Computed values

formula & space group & case & functional & remark & result \\
\hline
(0001) trigonal K2Zr(PO4)2 surface & P-3 & - & r2SCAN+rVV10 & - & semilocal ionisation energy 5.91 eV; semilocal electron affinity 0.51 eV \\
monoclinic AuP5O13 & Pc & hydrogen interstitial (H_{i}) & r2SCAN+rVV10, against HSE06's band edges & - & formation energy of interstitial H⁺ at the valence-band top -0.08 eV \\
monoclinic Ba10As2Se7 & P2_1/c & - & HSE06 & - & computed band gap 1.51 eV \\
tetragonal Hf2ZnGeSi2Se & P4/nmm & - & r²SCAN & - & formation energy -0.67 eV/atom \\
orthorhombic strontium beryllium aluminum oxide (Sr2Be3Al2O8) & Pmn2_1 & (120) surface & the study of adsorption in HSE06 (starting from r2SCAN's structures) & - & adsorption energy of F by HSE06 0.29 eV \\
rhombohedral strontium zirconium vanadium oxide (Sr2Zr2V2O11) & R32 & - & HSE06 & - & computed least direct gap 4.30 eV; computed band gap with spin-orbit coupling 4.28 eV \\
monoclinic Sc6Hf4C8Te & P2/m & - & r²SCAN & - & shear modulus 71 GPa; Young's modulus 177 GPa \\
PdBi3 & P2/c & - & r²SCAN & - & volume 27.7 Å³/atom \\
monoclinic Zn3TeS2 & Cc & - & r2SCAN+rVV10 & - & volume 22.0 Å³/atom \\
orthorhombic zinc beryllium oxide (ZnBe2O3) & Cmc2_1 & - & HSEsol & - & magnetic moment 0.00 μB/atom \\
Ba8Sb2Se5 & I4/mmm & - & HSE06+D3 & - & computed band gap 0.00 eV \\
(111) cubic intermetallic CsK7 surface & Fm-3m & - & r²SCAN & perhaps lowered by a distortion & surface energy 0.14 J/m2 \\